Relaxed structures from a DFT study of interstitial Ar in MgZnSe2 (P-4m2)

They can include metastable forms and reference structures, such as a clean host or a free molecule. Learned potentials proposed many of the starting structures, and made any amorphous part.

A periodic cell (ArMg12Se24Zn12, charge -1, atomic moments summing to 0.5 μB), relaxed in r2SCAN+rVV10 with forces of up to 0.11 eV/Å left:
49
Lattice="-4.0806 -8.1612 -5.8158 4.0806 -8.1612 5.8158 -8.1612 4.0806 5.8158" pbc="T T T"
Zn -6.131 -6.215 -2.986
Ar -1.655 -5.142 -2.153
Se -6.095 -4.196 -1.565
Se -1.99 -12.179 -1.534
Se -6.134 -8.161 -1.486
Se -2.029 -8.249 -1.428
Se -2.366 -2.618 -0.728
Mg -8.21 -4.244 -0.123
Mg -4.094 -8.219 0.017
Mg -0.014 -8.183 0.061
Mg -0.252 -3.799 0.094
Mg -4.282 -3.95 0.239
Se -0.061 -14.344 1.421
Se -0.053 -5.994 1.395
Se -7.971 -2.217 1.352
Se -4.049 -10.294 1.512
Se 0.005 -10.259 1.516
Se -8.088 -6.217 1.513
Se -4.013 -6.147 1.529
Se 0.031 -1.898 1.716
Se -4.25 -2.003 1.91
Zn -10.194 -3.372 1.961
Zn -6.122 -10.269 2.833
Zn -2.022 -10.279 2.925
Zn 2.009 -9.891 2.865
Zn -6.061 -6.203 2.892
Zn -1.963 -6.183 2.934
Zn -10.107 -6.095 2.937
Zn -2.062 -2.091 3.003
Zn -6.293 -2.068 3.127
Se -6.17 -12.348 4.14
Se 2.071 -7.743 4.054
Se -6.051 -8.258 4.255
Se -1.902 -8.243 4.292
Se -2.001 -4.171 4.348
Se -6.16 -4.199 4.352
Se -6.356 0.047 4.387
Mg -4.166 -0.007 5.714
Mg 0.262 -8.512 5.754
Mg -3.987 -8.286 5.767
Mg -8.093 -8.211 5.778
Mg -4.081 -4.175 5.814
Mg 0.067 -4.212 5.83
Se -4.04 -2.04 7.198
Se 0 -6.326 7.256
Se -4.152 -6.244 7.306
Zn -6.106 -1.745 8.493
Zn -2.055 -6.237 8.602
Mg -4.171 -4.146 11.498

A periodic cell (ArMg12Se24Zn12, charge +1, atomic moments summing to 0.7 μB), relaxed in r2SCAN+rVV10:
49
Lattice="-4.0806 -8.1612 -5.8158 4.0806 -8.1612 5.8158 -8.1612 4.0806 5.8158" pbc="T T T"
Zn -2.088 -10.268 -2.908
Zn -6.034 -6.415 -2.855
Se -2.053 -8.213 -1.566
Se -2.109 -12.301 -1.516
Se -2.084 -4.178 -1.509
Se -6.115 -8.352 -1.448
Se -6.127 -4.469 -1.44
Mg -0.057 -8.269 -0.005
Mg -4.024 -8.248 0.009
Mg -4.08 -4.12 0.022
Mg -8.203 -4.133 0.061
Se -4.181 -1.989 1.44
Se -0.017 -14.363 1.495
Se -0.059 -10.365 1.499
Se -4.127 -10.336 1.483
Se -4.152 -6.177 1.499
Se -0.019 -6.193 1.486
Se -0.016 -2.096 1.463
Se -8.153 -2.008 1.502
Se -8.189 -6.176 1.571
Zn -2.115 -11.267 2.386
Zn -2.086 -5.92 2.683
Zn -2.094 -1.931 2.691
Zn -6.139 -10.287 2.927
Zn -6.153 -6.158 2.948
Zn 1.996 -6.169 2.92
Zn -10.212 -2.1 2.861
Zn -6.15 -2.086 2.944
Zn 1.858 -10.242 3.08
Se -2.148 -3.87 4.217
Se -6.04 -8.22 4.278
Se -6.144 -4.129 4.322
Se -6.113 -0.047 4.303
Se -6.153 -12.25 4.365
Ar -2.143 -9.545 4.365
Se 1.832 -8.157 4.364
Se -2.17 -6.743 4.916
Mg -8.136 -8.284 5.707
Mg -0.138 -4.215 5.739
Mg 3.979 -8.217 5.762
Mg -8.173 -0.071 5.775
Mg -4.116 -4.128 5.872
Mg -4.106 -0.05 5.861
Mg -4.238 -7.934 6.048
Mg -0.088 -7.92 5.978
Se -4.111 -2.076 7.396
Se -4.248 -5.987 7.629
Se 0.053 -6.012 7.571
Zn -2.082 -6.128 8.822

A periodic cell (ArMg12Se24Zn12, charge +2), relaxed in r2SCAN+rVV10 with forces of up to 0.14 eV/Å left:
49
Lattice="-4.0806 -8.1612 -5.8158 4.0806 -8.1612 5.8158 -8.1612 4.0806 5.8158" pbc="T T T"
Se -3.722 -6.433 -4.296
Zn -6.694 -5.691 -2.823
Se -5.146 -7.497 -2.729
Se -2.171 -4.165 -1.542
Se -6.238 -3.85 -1.464
Se -2.04 -12.308 -1.433
Se -1.838 -8.184 -1.403
Ar -6.72 -8.618 -0.55
Mg -3.966 -7.97 -0.096
Mg -4.131 -12.082 -0.013
Mg -4.174 -4.053 0.025
Mg -0.059 -12.298 0.132
Mg -8.238 -4.073 0.105
Se 0.322 -2.284 1.432
Se -4.165 -10.02 1.462
Se -0.088 -10.271 1.627
Se -8.091 -6.126 1.605
Se -4.124 -6.072 1.554
Se 0.034 -6.128 1.584
Se -7.976 -2.025 1.567
Se -4.017 -1.998 1.556
Zn -1.835 -2.278 2.499
Zn 1.965 -10.253 2.943
Zn -6.152 -10.153 2.93
Zn -2.177 -10.004 2.894
Zn -2.049 -6.026 2.909
Zn -6.091 -6.203 3.034
Zn -9.882 -2.121 3.012
Zn -5.991 -2.125 3.016
Zn 1.966 -6.288 3.122
Zn -10.016 -6.118 3.108
Se -2.044 -3.941 4.249
Se -6.063 -12.235 4.252
Se -2.082 -8.031 4.306
Se -6.091 -0.033 4.302
Se 1.993 -8.301 4.441
Se -6.174 -8.226 4.43
Se -6.061 -4.139 4.356
Mg -8.261 -0.187 5.646
Mg -8.075 3.823 5.704
Mg -4.08 -8.14 5.871
Mg -0.075 -8.134 5.86
Mg -4.048 -4.063 5.868
Mg -8.005 -4.151 5.976
Mg -5.247 -0.012 6.684
Se -0.247 -6.007 7.246
Se -4.176 -6.113 7.393
Se -4.211 -2.141 7.541
Zn -2.18 -6.123 8.772

A periodic cell (ArMg12Se24Zn12, charge +2), relaxed in r2SCAN+rVV10:
49
Lattice="-4.0806 -8.1612 -5.8158 4.0806 -8.1612 5.8158 -8.1612 4.0806 5.8158" pbc="T T T"
Zn -6.073 -6.108 -3.014
Zn -2.069 -10.197 -2.86
Se -6.175 -8.066 -1.552
Se -6.039 -4.036 -1.629
Se -2.04 -12.239 -1.52
Se -2.125 -8.133 -1.506
Se -2.015 -4.131 -1.44
Mg -8.117 -8.135 0.048
Mg -4.183 -8.021 -0.023
Mg -12.149 -4.135 0.024
Mg -8.023 -4.094 -0.004
Mg -4.095 -3.995 0.02
Mg 0.017 -4.072 0.055
Mg -0.498 -8.046 0.36
Se -3.957 -1.808 1.319
Se 0.413 -10.362 1.416
Se -4.121 -10.159 1.386
Se 0.087 -14.345 1.546
Se -8.115 -2.034 1.507
Se -8.178 -6.09 1.593
Se -4.221 -6.035 1.605
Se -0.012 -2.051 1.587
Se -0.046 -6.017 1.682
Zn -6.045 -1.164 2.328
Zn -6.129 -10.431 2.785
Zn -6.246 -6.557 2.927
Zn -2.157 -5.966 2.947
Zn -10.142 -2.017 2.941
Zn -2.061 -1.953 2.935
Zn -2.479 -10.145 3.096
Ar -5.519 -3.452 3.523
Se 2.221 -8.166 4.197
Se -2.026 -8.094 4.223
Se -6.005 -12.291 4.329
Se -6.088 -8.507 4.254
Se -2.228 -3.989 4.356
Se -6.076 0.036 4.375
Se -6.626 -5.179 5.401
Mg 0.144 -8 5.588
Mg -8.145 -8.369 5.728
Mg -0.062 -4.067 5.718
Mg -4.083 -8.194 5.755
Mg -4.16 -4.265 6.06
Se 0.07 -6.076 7.26
Se -4.099 -2.073 7.282
Se -3.827 -6.317 7.45
Zn -6.056 -2.014 8.724
Zn -1.814 -6.117 8.812
Zn -5.804 -6.22 8.851

A periodic cell (ArMg12Se24Zn12, charge +1, atomic moments summing to 0.7 μB), relaxed in r2SCAN+rVV10 with forces of up to 0.11 eV/Å left:
49
Lattice="-4.0806 -8.1612 -5.8158 4.0806 -8.1612 5.8158 -8.1612 4.0806 5.8158" pbc="T T T"
Zn -6.071 -6.109 -2.875
Se -2.062 -8.188 -1.599
Se -2.006 -4.086 -1.58
Se -2.069 -12.218 -1.515
Se -6.161 -8.179 -1.525
Se -6.059 -4.076 -1.499
Mg -0.001 -12.267 0.005
Mg -4.093 -12.203 0.027
Mg -4.055 -8.181 -0.033
Mg -8.095 -4.219 0.036
Mg -12.211 -4.067 0.008
Mg -4.002 -4.098 -0.016
Ar -6.872 -9.932 1.431
Se -8.244 -6.34 1.419
Se -8.237 -2.067 1.382
Se 0.003 -14.287 1.525
Se 0.16 -10.175 1.468
Se -4.1 -6.156 1.495
Se -0.342 -6.13 1.536
Se -4.063 -2.066 1.502
Se -0.013 -2.083 1.466
Se -3.722 -10.184 1.567
Zn -6.19 -6.267 2.73
Zn -6.189 -2.064 2.719
Zn -10.238 -6.138 2.848
Zn -10.188 -2.048 2.873
Zn -2.03 -2.035 2.872
Zn -1.733 -10.186 2.966
Zn -2.273 -6.097 3.114
Zn 1.744 -6.127 3.104
Zn -5.19 -10.192 3.476
Se -6.315 0.092 3.923
Se -6.345 -4.189 3.961
Se -6.053 -12.254 4.302
Se 2.053 -8.176 4.318
Se -6.056 -8.133 4.341
Se -2.019 -8.162 4.373
Se -2.143 -4 4.383
Mg -4.367 0.015 5.475
Mg -4.433 -4.073 5.567
Mg -8.177 -4.054 5.754
Mg -8.111 -0.053 5.753
Mg 0.037 -8.154 5.869
Mg -4.049 -8.04 5.923
Se -5.635 -2.017 6.668
Se 0.088 -6.078 7.32
Se -4.075 -5.896 7.268
Zn -1.996 -5.979 8.539
Zn -6.032 -6.115 8.719

A periodic cell (ArMg12Se24Zn12, charge +1, atomic moments summing to 0.7 μB), relaxed in r2SCAN+rVV10 with forces of up to 0.14 eV/Å left:
49
Lattice="-4.0806 -8.1612 -5.8158 4.0806 -8.1612 5.8158 -8.1612 4.0806 5.8158" pbc="T T T"
Zn -6.192 -6.358 -3.246
Zn -2.212 -6.148 -2.787
Se -6.28 -4.459 -1.665
Se -2.021 -12.226 -1.572
Se -2.15 -8.205 -1.483
Se -6.146 -8.017 -1.469
Se -2.191 -4.04 -1.512
Mg -4.331 -3.902 -0.099
Mg -0.114 -8.124 0.009
Mg -8.209 -4.082 0.026
Mg -4.112 -8.099 0.066
Se -0.007 -14.309 1.411
Se -0.02 -10.237 1.44
Se -4.151 -10.232 1.465
Se -4.176 -5.959 1.458
Se -0.066 -6.004 1.463
Se -0.013 -1.992 1.475
Se -8.162 -6.13 1.561
Se -8.296 -2.204 1.783
Se -3.996 -2.148 1.764
Zn -2.122 -5.1 2.351
Zn -2.085 -10.514 2.641
Zn -6.164 -10.24 2.892
Zn -10.224 -6.097 2.868
Zn 1.982 -6.082 2.886
Zn -6.147 -6.075 2.963
Zn -6.143 -2.084 3.003
Zn -1.928 -1.82 2.978
Se -6.12 -12.291 4.226
Se -6.004 -8.192 4.248
Se 1.944 -8.188 4.19
Ar -2.229 -6.951 4.208
Se -6.126 0.014 4.27
Se -6.171 -4.103 4.399
Se -2.019 -3.795 4.364
Se -2.055 -9.792 4.906
Mg -8.102 -8.176 5.704
Mg -8.203 0.083 5.694
Mg 0.038 -8.495 5.843
Mg -4.101 -4.103 5.848
Mg 0.06 -4.12 5.775
Mg -4.134 0.005 5.846
Mg -4.149 -8.467 5.973
Se -0.104 -6.279 7.132
Se -4.081 -6.238 7.266
Se -4.129 -2.055 7.348
Zn -6.135 -6.164 8.641
Zn -2.048 -6.163 8.658
Mg -4.12 -4.093 11.495

A periodic cell (ArMg24Se48Zn24, charge +1, atomic moments summing to 0.7 μB), relaxed in r2SCAN+rVV10:
97
Lattice="0 8.1612 11.6317 8.1612 -12.2419 0 8.1612 12.2419 0" pbc="T T T"
Mg 12.269 -4.045 0.038
Mg 8.098 8.186 0.038
Se 8.192 -2.149 1.432
Se 8.155 -10.24 1.528
Se 8.151 -6.197 1.479
Se 4.062 -2.094 1.525
Se 4.037 2.047 1.495
Se 8.164 2.025 1.504
Se 12.215 2.008 1.538
Se 4.05 6.124 1.511
Se 8.141 6.107 1.503
Se 12.2 6.057 1.475
Se 12.217 -2.013 1.564
Se 8.142 10.218 1.559
Zn 6.122 -3.015 2.334
Zn 6.097 2.315 2.721
Zn 6.087 -6.475 2.792
Zn 6.097 6.288 2.831
Zn 10.174 -6.16 2.899
Zn 10.181 -2.087 2.94
Zn 14.271 1.929 2.886
Zn 2.017 2.031 2.925
Zn 10.189 2.023 2.935
Zn 10.174 6.075 2.886
Zn 6.102 10.233 2.937
Zn 10.17 10.156 2.95
Se 6.093 -4.509 4.235
Se 10.167 -4.121 4.287
Se 2.068 -0.014 4.293
Se 10.099 -0.014 4.312
Se 14.256 -0.026 4.335
Se 14.272 3.906 4.312
Se 2.045 4.066 4.3
Se 10.172 4.064 4.3
Se 6.105 4.295 4.304
Se 10.166 8.111 4.28
Se 6.093 8.206 4.313
Ar 6.651 -1.485 4.4
Se 6.065 1.263 4.876
Mg 8.16 -8.158 5.817
Mg 8.133 -4.106 5.799
Mg 12.183 -0.003 5.808
Mg 8.149 4.128 5.847
Mg 12.222 4.078 5.815
Mg 12.218 8.134 5.766
Mg 4.042 8.155 5.826
Mg 8.138 8.17 5.831
Mg 8.163 12.253 5.816
Mg 4.069 4.097 5.852
Mg 3.963 0.21 5.971
Mg 8.243 0.258 6.043
Se 12.28 10.235 7.247
Se 8.153 -6.115 7.339
Se 8.17 -1.999 7.309
Se 12.238 2.035 7.33
Se 12.248 6.128 7.325
Se 4.065 10.204 7.325
Se 8.157 10.214 7.331
Se 8.145 14.291 7.34
Se 4.072 6.139 7.367
Se 8.146 6.153 7.374
Se 3.992 2.182 7.535
Se 8.214 2.232 7.558
Zn 6.13 -2.034 8.687
Zn 10.2 -2.044 8.71
Zn 2.026 6.149 8.713
Zn 14.278 6.123 8.72
Zn 10.216 6.162 8.699
Zn 6.106 10.223 8.7
Zn 10.221 10.214 8.668
Zn 6.108 14.295 8.708
Zn 6.091 2.082 8.817
Zn 10.297 2.084 8.804
Zn 6.108 6.128 8.751
Zn 10.094 14.326 8.822
Se 6.103 -0.018 10.096
Se 10.196 -0.014 10.088
Se 10.29 4.134 10.11
Se 14.265 4.089 10.101
Se 2.038 8.174 10.111
Se 6.105 8.184 10.096
Se 10.2 8.189 10.086
Se 14.273 8.171 10.082
Se 10.174 12.227 10.085
Se 6.098 12.253 10.089
Se 10.1 16.384 10.136
Se 6.092 4.122 10.186
Mg 8.24 3.974 11.529
Mg 8.158 -0.073 11.595
Mg 3.979 4.033 11.589
Mg 4.091 8.143 11.623
Mg 8.138 8.139 11.597
Mg 16.309 8.144 11.615
Mg 12.234 8.155 11.616
Mg 4.059 12.249 11.602
Mg 8.139 12.225 11.599
Mg 12.208 12.173 11.598

A periodic cell (ArMg24Se48Zn24, charge +1, atomic moments summing to 0.7 μB), relaxed in r2SCAN+rVV10:
97
Lattice="0 8.1612 11.6317 8.1612 -12.2419 0 8.1612 12.2419 0" pbc="T T T"
Mg 8.138 -8.214 0.002
Mg 4.084 0.028 0.011
Mg 12.252 -0.026 0.045
Mg 4.123 4.047 0.016
Mg 12.273 4.121 0.027
Mg 8.179 -0.047 0.052
Mg 8.244 4.232 0.103
Mg 8.137 12.202 0.064
Se 8.106 2.088 1.443
Se 8.077 -6.174 1.464
Se 8.085 -2.103 1.477
Se 12.231 -2.09 1.522
Se 4.046 -2.04 1.489
Se 4.068 2.034 1.543
Se 12.257 2.059 1.499
Se 4.094 6.099 1.518
Se 12.218 6.154 1.537
Se 8.155 -10.228 1.552
Se 8.14 6.225 1.632
Se 8.114 10.171 1.573
Zn 10.134 -6.235 2.77
Zn 10.137 -2.091 2.81
Zn 10.161 2.127 2.782
Zn 6.099 -6.131 2.912
Zn 6.068 -2.05 2.887
Zn 2.036 2.021 2.935
Zn 14.27 2.046 2.921
Zn 6.12 2.064 2.905
Zn 6.075 10.192 2.94
Zn 10.189 10.189 2.896
Zn 6.078 6.165 2.988
Zn 10.21 6.171 2.952
Se 10.018 0.048 4.044
Se 10.049 -4.195 4.086
Se 6.082 0.004 4.248
Se 6.079 -4.087 4.265
Se 2.026 -0.028 4.285
Se 14.208 -0.001 4.31
Se 2.038 4.07 4.281
Se 6.111 4.093 4.307
Se 10.198 4.091 4.267
Se 14.264 4.077 4.302
Se 10.188 8.193 4.329
Se 6.04 8.207 4.413
Mg 11.964 0.087 5.599
Mg 3.828 8.047 5.675
Mg 8.155 -8.161 5.798
Mg 8.128 -4.105 5.757
Mg 4.072 0.014 5.798
Mg 8.126 -0.02 5.756
Mg 12.222 4.045 5.826
Mg 4.065 4.1 5.82
Mg 8.168 4.056 5.803
Mg 8.158 8.137 5.848
Mg 12.237 8.135 5.827
Mg 8.158 12.233 5.8
Se 10.924 -2.096 6.746
Se 8.165 -6.114 7.32
Se 7.977 -2.068 7.313
Se 4.059 2.05 7.32
Se 8.15 2.002 7.312
Se 12.226 1.96 7.326
Se 8.185 6.097 7.338
Se 12.234 6.1 7.345
Se 4.072 6.163 7.347
Se 12.338 10.2 7.308
Ar 5.492 10.778 7.27
Se 8.176 14.269 7.314
Se 8.523 10.178 7.361
Zn 6.101 2.043 8.678
Zn 10.176 2.024 8.695
Zn 2.022 6.098 8.708
Zn 6.152 6.113 8.676
Zn 10.214 6.105 8.743
Zn 14.287 6.108 8.697
Zn 6.147 14.297 8.672
Zn 10.203 14.278 8.719
Zn 10.46 10.196 8.818
Zn 6.03 -2.065 8.856
Zn 9.97 -2.065 8.93
Zn 7.058 10.224 9.271
Se 6.114 0.019 10.097
Se 10.209 0.005 10.142
Se 2.008 4.073 10.098
Se 6.074 4.085 10.056
Se 10.177 4.051 10.094
Se 14.268 4.067 10.08
Se 10.22 8.142 10.144
Se 14.281 8.115 10.138
Se 6.151 8.167 10.103
Se 10.236 12.263 10.139
Se 2.012 8.108 10.155
Se 6.237 12.306 10.188
Mg 8.111 4.029 11.58
Mg 12.223 4.047 11.608
Mg 4.053 4.079 11.609
Mg 8.13 16.335 11.627

A periodic cell (ArMg12Se24Zn12), relaxed in r2SCAN+rVV10:
49
Lattice="-4.0806 -8.1612 -5.8158 4.0806 -8.1612 5.8158 -8.1612 4.0806 5.8158" pbc="T T T"
Mg -4.07 -8.177 -5.772
Zn -6.073 -6.163 -2.969
Se -1.821 -12.324 -1.593
Se -6.047 -8.217 -1.588
Se -1.927 -8.22 -1.483
Se -6.13 -4.185 -1.486
Se -1.982 -4.125 -1.479
Mg -4.03 -8.251 -0.035
Mg -8.037 -8.233 -0.017
Mg -4.056 -4.148 -0.005
Mg -8.099 -4.08 0.076
Mg -0.028 -12.037 0.249
Se -4.004 -10.432 1.343
Se -4.021 -2.019 1.399
Se -8.219 -1.914 1.414
Se 0.09 -14.257 1.525
Se -8.12 -6.176 1.521
Se -4.122 -6.205 1.514
Se 0.049 -6.24 1.497
Se 0.045 -2.09 1.543
Se -0.161 -10.1 1.886
Zn -6.145 -11.183 2.208
Zn -6.097 -1.668 2.65
Zn -2.026 -6.188 2.827
Zn -10.153 -6.145 2.92
Zn -6.135 -5.715 2.873
Zn -2.04 -2.115 2.876
Zn 2.054 -10.195 3.019
Zn -10.128 -2.082 2.965
Zn -2.228 -10.249 3.093
Ar -6.092 -8.948 3.432
Se -6.173 -3.577 4.021
Se -2.088 -4.178 4.249
Se -2.264 -8.133 4.348
Se -6.03 0.069 4.348
Se -6.056 -12.236 4.375
Se 2.052 -8.129 4.357
Se -6.214 -6.566 5.172
Mg -4.339 -4.402 5.59
Mg 0.11 -4.263 5.573
Mg -0.09 -8.158 5.717
Mg -7.928 -4.303 5.783
Mg -8.093 -0.073 5.848
Mg -4.192 -7.882 5.99
Se -4.141 -2.279 7.087
Se 0.038 -6.154 7.302
Se -3.933 -5.984 7.624
Zn -6.045 -2.133 8.659
Zn -1.871 -6.1 8.864

A periodic cell (ArMg12Se24Zn12), relaxed in r2SCAN+rVV10 with forces of up to 0.11 eV/Å left:
49
Lattice="-4.0806 -8.1612 -5.8158 4.0806 -8.1612 5.8158 -8.1612 4.0806 5.8158" pbc="T T T"
Zn -6.269 -6.129 -3.015
Se -6.211 -8.251 -1.555
Se -1.965 -8.254 -1.558
Se -6.248 -4.006 -1.561
Se -1.982 -3.967 -1.556
Se -2.072 -12.249 -1.542
Ar -4.101 -6.119 -1.308
Mg -0.047 -12.23 -0.016
Mg -0.003 -8.167 0.022
Mg -8.23 -4.092 -0.012
Mg -0.001 -4.062 0.004
Mg -4.124 -4.008 0.049
Mg -4.098 -8.251 0.053
Se -0.02 -14.288 1.44
Se -0.043 -10.205 1.527
Se -8.138 -6.136 1.498
Se -0.05 -6.11 1.519
Se -8.107 -2.033 1.475
Se -4.092 -2.012 1.543
Se 0.002 -2.038 1.527
Se -4.139 -10.243 1.551
Se -4.111 -6.131 1.7
Zn -10.094 -2.024 2.819
Zn -6.189 -10.216 2.922
Zn -2.088 -10.165 2.893
Zn -10.166 -6.162 2.87
Zn 1.986 -6.109 2.891
Zn -2.039 -2.092 2.89
Zn -6.121 -2.039 2.928
Zn -6.162 -6.119 2.981
Zn -2.046 -6.126 2.962
Se -6.179 -12.265 4.278
Se -6.165 -8.186 4.306
Se -2.055 -8.17 4.297
Se 1.998 -8.136 4.268
Se -6.14 -4.054 4.313
Se -2.047 -4.082 4.299
Se -6.143 0.001 4.283
Mg -0.021 -8.178 5.793
Mg 4.028 -8.184 5.789
Mg -4.106 -8.143 5.786
Mg -4.088 -4.057 5.805
Mg -0.015 -4.07 5.797
Mg -4.112 -0.024 5.81
Se -4.114 -6.105 7.302
Se -0.112 -6.126 7.283
Se -4.129 -2.043 7.349
Zn -6.14 -6.063 8.684
Zn -2.113 -6.134 8.719

A periodic cell (ArMg12Se24Zn12, charge -1, atomic moments summing to 0.5 μB), relaxed in r2SCAN+rVV10:
49
Lattice="-4.0806 -8.1612 -5.8158 4.0806 -8.1612 5.8158 -8.1612 4.0806 5.8158" pbc="T T T"
Zn -6.092 -5.78 -3.137
Se -6.187 -7.741 -1.839
Se -2.102 -8.253 -1.569
Se -1.931 -4.148 -1.538
Se -6.024 -4.001 -1.507
Se -2.134 -12.188 -1.436
Mg -4.354 -8.53 -0.231
Mg -0.024 -8.211 -0.01
Mg -8.058 -4.162 0.024
Mg -3.98 -4.231 -0.026
Mg -12.176 -4.121 0.01
Mg -4.108 -12.026 0.146
Se -4.302 -6.399 1.227
Se 0.08 -14.248 1.426
Se 0.151 -10.249 1.545
Se -8.153 -6.241 1.489
Se 0.056 -6.175 1.526
Se -4.046 -2.179 1.522
Se -0.018 -2.101 1.499
Se -8.114 -2.118 1.559
Se -3.916 -10.12 1.8
Zn -2.155 -7.489 1.973
Zn -10.193 -6.173 2.838
Zn -2.046 -1.736 2.835
Zn -6.104 -6.184 2.859
Zn -10.186 -2.114 2.903
Zn -6.071 -2.12 2.941
Zn -6.067 -10.231 2.988
Zn -1.82 -10.124 3.025
Zn 1.933 -6.118 3.075
Ar -2.595 -5.122 3.583
Se -6.034 -12.307 4.343
Se -6.051 -8.152 4.34
Se 2.085 -8.233 4.35
Se -6.051 -4.161 4.325
Se -5.995 -0.069 4.298
Se -1.946 -8.183 4.443
Se -2.02 -2.59 5.103
Mg -8.14 -8.13 5.755
Mg -3.852 -0.2 5.767
Mg -8.051 -0.09 5.817
Mg -4.022 -8.208 5.872
Mg 0.082 -8.231 5.897
Mg -4.071 -3.897 5.994
Se -0.02 -6.042 7.217
Se -3.955 -6.096 7.334
Se -4.17 -1.961 7.647
Zn -5.984 -6.162 8.726
Zn -1.934 -6.166 8.756

A periodic cell (ArMg12Se24Zn12, charge -2), relaxed in r2SCAN+rVV10 with forces of up to 0.11 eV/Å left:
49
Lattice="-4.0806 -8.1612 -5.8158 4.0806 -8.1612 5.8158 -8.1612 4.0806 5.8158" pbc="T T T"
Zn -6.457 -6.177 -2.901
Se -2.052 -12.124 -1.893
Se -6.081 -4.137 -1.605
Se -2.03 -8.339 -1.528
Se -6.037 -8.178 -1.542
Se -2.132 -4.002 -1.522
Mg -8.101 -4.089 -0.082
Mg -3.731 -12.516 0.022
Mg -3.989 -8.259 -0.009
Mg -8.025 -8.148 0.043
Mg -4.092 -4.04 0.035
Se -1.42 -14.105 0.732
Se -0.102 -10.192 1.337
Se -7.696 -2.063 1.294
Se -0.012 -1.972 1.339
Se -4.075 -10.349 1.479
Se -3.996 -6.168 1.488
Se -8.021 -6.076 1.495
Se 0.017 -6.119 1.564
Se -3.981 -2.034 1.627
Ar -10.842 -2.198 1.806
Zn -10.207 -6.011 2.667
Zn 1.816 -10.3 2.805
Zn -2.043 -10.231 2.845
Zn -6.085 -10.28 2.89
Zn -5.993 -6.174 2.908
Zn -1.982 -6.112 2.933
Zn -1.9 -2.09 2.898
Zn -6.048 -2.044 3.099
Zn -8.65 -2.048 3.817
Se 1.86 -8.259 4.087
Se -1.993 -8.185 4.235
Se -6.081 -8.236 4.282
Se -5.898 -4.207 4.33
Se -1.83 -4.104 4.342
Se -6.237 -12.194 4.415
Se -6.009 0.066 4.433
Mg -8.289 -8.085 5.57
Mg 3.788 -8.065 5.704
Mg -8.087 -3.95 5.677
Mg -8.2 -0.099 5.734
Mg -3.996 -8.169 5.785
Mg -3.88 -4.17 5.842
Mg 0.011 -8.145 5.884
Se -4.022 -2.09 7.306
Se -4.227 -6.183 7.36
Se -0.46 -6.177 7.468
Zn -6.097 -2.067 8.682
Zn -2.351 -6.111 8.906

A periodic cell (ArMg12Se24Zn12, charge -1, atomic moments summing to 0.5 μB), relaxed in r2SCAN+rVV10:
49
Lattice="-4.0806 -8.1612 -5.8158 4.0806 -8.1612 5.8158 -8.1612 4.0806 5.8158" pbc="T T T"
Zn -6.478 -6.153 -2.902
Se -2.099 -12.111 -1.927
Se -6.092 -4.12 -1.568
Se -1.951 -8.281 -1.494
Se -6.035 -8.154 -1.539
Se -2.042 -4.047 -1.504
Mg -3.753 -12.513 0.029
Mg -8.053 -8.159 0.019
Mg -3.985 -8.228 -0.001
Mg -8.11 -4.053 -0.031
Mg -4.065 -4.091 0.015
Mg -0.021 -4.058 0.041
Se -1.499 -14.133 0.689
Se -0.09 -10.319 1.37
Se 0.015 -1.871 1.388
Se -4.056 -10.333 1.463
Se -4.001 -6.164 1.517
Se -8.012 -6.083 1.479
Se -0.014 -6.142 1.492
Se -7.764 -2.05 1.479
Se -3.886 -2.025 1.534
Ar -10.944 -2.225 1.801
Zn -10.15 -5.975 2.671
Zn 1.871 -10.341 2.776
Zn -6.068 -10.272 2.872
Zn -2.048 -10.234 2.859
Zn -6.007 -6.162 2.928
Zn -1.978 -6.14 2.938
Zn -1.877 -2.076 2.939
Zn -5.855 -2.035 2.98
Zn -8.861 -2.052 3.761
Se 1.859 -8.276 4.019
Se -6.073 -8.235 4.292
Se -1.984 -8.207 4.267
Se -5.939 -4.135 4.308
Se -1.839 -4.117 4.327
Se -6.219 -12.188 4.413
Se -6.077 -0.02 4.423
Mg -8.322 -8.142 5.511
Mg 3.775 -8.05 5.637
Mg -3.995 -8.188 5.817
Mg -8.045 -4.099 5.783
Mg -3.897 -4.147 5.823
Mg 0.072 -8.069 5.865
Se -4.207 -6.171 7.339
Se -4.017 -2.081 7.304
Se -0.481 -6.168 7.502
Zn -6.119 -2.061 8.621
Zn -2.364 -6.134 8.937

A periodic cell (ArMg12Se24Zn12, charge -1, atomic moments summing to 0.5 μB), relaxed in r2SCAN+rVV10:
49
Lattice="-4.0806 -8.1612 -5.8158 4.0806 -8.1612 5.8158 -8.1612 4.0806 5.8158" pbc="T T T"
Zn -6.462 -6.145 -2.889
Se -2.091 -12.108 -1.919
Se -6.098 -4.108 -1.561
Se -2.07 -4.075 -1.55
Se -1.944 -8.3 -1.478
Se -6.032 -8.156 -1.537
Mg -3.728 -12.526 0.045
Mg -3.985 -8.236 0.006
Mg -8.061 -8.148 0.014
Mg -4.066 -4.104 0.007
Mg -0.047 -4.065 0.012
Mg -8.12 -4.041 -0.037
Se -1.458 -14.068 0.721
Se -0.086 -10.279 1.385
Se 0.009 -1.879 1.369
Se -4.058 -10.34 1.465
Se -4.001 -6.168 1.519
Se -8.017 -6.071 1.474
Se -0.018 -6.122 1.504
Se -7.766 -2.037 1.481
Se -3.874 -2.045 1.532
Ar -10.915 -2.449 1.738
Zn -10.16 -5.983 2.667
Zn 1.869 -10.312 2.798
Zn -6.075 -10.277 2.865
Zn -2.053 -10.227 2.86
Zn -6.011 -6.159 2.923
Zn -1.982 -6.129 2.949
Zn -1.862 -2.082 2.945
Zn -5.845 -2.037 2.968
Zn -8.866 -2.065 3.756
Se 1.855 -8.25 4.049
Se -6.073 -8.236 4.286
Se -2.003 -8.201 4.27
Se -5.937 -4.132 4.303
Se -1.827 -4.114 4.343
Se -6.226 -12.197 4.396
Se -6.084 -0.026 4.415
Mg -8.308 -8.089 5.517
Mg 3.778 -8.014 5.656
Mg -4.011 -8.174 5.824
Mg -8.036 -4.07 5.789
Mg -3.896 -4.137 5.821
Mg 0.039 -8.096 5.868
Se -4.215 -6.155 7.343
Se -4.023 -2.071 7.299
Se -0.463 -6.19 7.504
Zn -6.117 -2.049 8.623
Zn -2.361 -6.14 8.924
